Simulation summary

With GGA-PBEsol, we obtain for the titanium molybdenum aluminum carbide TiMoAlC in #186 a unit cell dimension a of 3.003 angstrom, a lattice constant c of 13.50 angstrom, a ρ$_{calc}$ of 5.758 g/cc and an average distance from each atom to its closest neighbor of 2.258 angstrom.
Calculations on ordered Mg$_{0.5}$Hg$_{0.5}$S in #115 (-1% biaxial strain parallel to (001)) with GGA-PBEsol yield an elastic stiffness constant C$_{13}$ of 53.19 GPa, an elastic stiffness constant C$_{33}$ of 69.86 GPa, an elastic stiffness constant C$_{44}$ of 23.74 GPa, a strain energy of 0.705 meV atom⁻¹, an avg. in-plane stress (+ = tension) of -0.475 GPa and a Poisson's ratio (Voigt–Reuss–Hill average) of 0.377.